Simulation summary

SnCu4GeTe6 (Cm, #8) | DFT-r2SCAN | mean interatomic distance between tin and its 4 nearest neighbouring atoms: 2.813 angstrom | mean interatomic distance between germanium and its 4 nearest neighbouring atoms: 2.677 angstrom
ZnRhY (P31m, #157), neutral Zn antisite on the Y site, 27 atoms per supercell | DFT-PBEsol | density of states N(E) averaged over approximately EF ± 0.4 eV: 0.493 states/eV per atom
Ni3Ba (P63/mmc, #194), La atom occupying a Ba lattice site, 1 in every 8 substituted | DFT-PBEsol | substitution energy: -0.73 eV
RuCuAl4 (P4/mmm) | DFT-PBEsol | cell volume per atom: 16.3 Å3/atom
HgCdMg3SeTe4 (Cm, #8) | DFT-HSE06 | crystallographic density Dx: 4.916 g cm⁻³ | mean NN distance: 2.724 angstrom | lattice parameter a: 23.61 angstrom | lattice parameter b: 4.550 angstrom | c lattice constant: 6.371 angstrom | lattice parameter β (conventional cell): 105.7 °
CrW, slab model of the (001) surface, slab thickness ca. 13 Å, Miller indices {110} referred to the underlying cubic lattice | DFT-PBEsol | workfunction: 4.92 eV
monoclinic AlNbO4 (C2/m), Fe substituting for Al, 12.5% Fe | PBEsol+DMFT | largest long-lived d-shell local moment in the paramagnetic state: 4.673 μ_B | highest instantaneous on-site magnetic moment of the d electrons: 4.704 μ_B
NiIrRa2O6 (Fm-3m, #225), neutral native Ni interstitial, relative to the pure elements, supercell of 30 atoms | N12 (remark: doubtful: it includes the strain energy of another functional's geometry) | energy of formation: 2.42 eV
Fr2RbNbTe4 (I-42m) | DFT-HSE06 | lattice parameter a: 9.444 angstrom | c lattice constant: 8.913 angstrom
CuV9(010) surface (Cmmm, #65), 4.0 Å thick film | DFT-PBEsol | workfunction: 4.54 eV
Sc3CF3 (R-3, #148), two-dimensional (2D) nanosheet, number of layers: 2 | TM | calculated VBM–CBM gap: 0.00 eV
AuAg12Sn3 (Amm2) | HISS | density of states N(E) averaged over approximately EF ± 0.4 eV: 0.240 states/eV per atom
CuPt2Y (I4/mmm, #139), Ta atom occupying an Y lattice site, 1 in every 8 substituted | DFT-r2SCAN (remark: doubtful) | substitution energy: 0.73 eV
ZnCd2Mg3Se6 (P3m1, #156), neutral Cd vacancy (site 2 of 2), relative to the pure elements, supercell of 48 atoms | DFT-PBEsol (remark: doubtful) | energy of formation: 3.32 eV
AlCu2Pt (P4/mmm, #123) | DFT (LDA) | density of states N(E) averaged over approximately EF ± 0.4 eV: 0.365 states/eV per atom
RuY6Sb2(10-10) surface (P-62m, #189), 21.1 Å thick film | r2SCAN+SOC (remark: doubtful: it includes the strain energy of another functional's geometry) | specific surface energy: 0.84 J m-2
Au4KFrP2 (I-4m2, #119), Cd atom occupying an Au lattice site, 1 in every 16 substituted | DFT-r2SCAN | c lattice constant: 14.21 angstrom | mean dopant–neighbour distance over the 2 closest atoms: 2.452 angstrom | relative variation of the volume per atom: 0.504 %
Zn2Cd2S3Te (P3m1, #156), Se atom occupying a Te lattice site (next to 1 Cd and 3 Zn), 1 in every 6 substituted | r2SCAN+D4 | substitution energy: -0.75 eV
NbCrCN (R3m, #160) | PET-OMat-S (machine-learned potential) | cell volume per atom: 10.1 Å3/atom
H2MnOCl2(100) surface (Pnma, #62), 4.4 Å thick film | N12 | net magnetic moment μ: 0.83 μ_B/atom
GaInMg14 (P4/mmm, #123), neutral Mg vacancy (site 3 of 5), relative to the pure elements, supercell of 64 atoms | MACE-MPA-0 (machine-learned potential) | energy of formation: 0.53 eV
Ga4Bi3SbS8 (R-3m) | DFT-PBEsol | cell volume per atom: 22.1 Å3/atom
Pd2Co3 (P3m1, #156), Ag atom occupying a Pd lattice site (site 2 of 4), doped with 25% silver | PBEsol+DMFT | largest long-lived d-shell local moment in the paramagnetic state: 1.701 μ_B | highest instantaneous on-site magnetic moment of the d electrons: 1.918 μ_B
FeAsSe (P21/c), (010) surface, 14.5 Å film | DFT-PBEsol | specific surface energy: 1.33 J m-2
NbS2, Bi atom occupying a Nb lattice site in a sheet, 1 in every 12 substituted | DFT-r2SCAN | workfunction: 5.55 eV
Ni9VMg2 (P4/mmm, #123), Ta atom occupying a vanadium lattice site, 1 in every 4 substituted | r2SCAN+rVV10 | net spin magnetisation per cell: 9.23 μ_B | maximum atom-resolved spin moment: 0.570 μ_B
FePSe (P21/c), (001) surface, 10.6 Å film | DFT-r2SCAN | ionization energy: 5.25 eV
AuSb4Te7 (P-3m1), Sn substituting for Sb (site 2 of 2), 1 in 12 | r2SCAN+D3(BJ) | lattice parameter a: 4.248 angstrom | c lattice constant: 23.57 angstrom | mean dopant–neighbour distance over the 6 closest atoms: 3.098 angstrom | relative variation of the volume per atom: -0.646 %
MnBi2PdO6 (R3, #146), Cr atom occupying a Mn lattice site, 1 in every 4 substituted | DFT-r2SCAN (remark: not the ground state; doubtful: the moment doesn't fit the electron count, so bands are partly filled on this k-mesh) | calculated highest occupied to lowest unoccupied eigenvalue gap: 0.000 eV
FeMnSi2 (P21, #4), neutral interstitial H, relative to the pure elements, supercell of 32 atoms | DFT-PBEsol | energy of formation: 0.24 eV
Cr3Ni3C2N2 (Cm) | DFT-PBEsol | enthalpy of formation: -0.07 eV atom⁻¹
NiPdPtCo(100) surface (I-4m2, #119), 7.5 Å thick film | DFT-r2SCAN | workfunction: 4.90 eV